Within r2SCAN, Al4Mn3Rh (Im-3m) is found to have a formation enthalpy of -0.47 eV/atom.